Computed values

We ran HSE06 on r2SCAN geometries on an In atom (neighbours O at 2.02, 2.06, 2.06 and 2.11 Å; nearest metal Zn at 3.26 Å; 4.72 Å from the defect) at an O vacancy holding one H (charge 0; as H on metal; the missing O was bonded to 2 In and 1 Ga; nearest metals Ga at 1.8 Å, In at 2.2 Å, In at 2.4 Å, Ga at 3.3 Å and Zn at 3.3 Å) in a-InGaZnO4 at a low density of 4.75 g/cm³ (remark: not checked against measurements; a learned potential made the glass; it may ionize in a larger cell; this method's Ga and In couplings were 30 to 70% too small in two measured radicals; the isotropic part lacks core polarization; this form is never the stable one in HSE06) and found that its a_iso(¹¹⁵In) is 214 MHz, its A_min(¹¹⁵In) (hyperfine principal value of smallest magnitude) is 210 MHz, its ¹¹⁵In hyperfine coupling tensor principal component (intermediate in magnitude) is 210 MHz and its largest-magnitude principal value of the ¹¹⁵In hyperfine tensor is 223 MHz.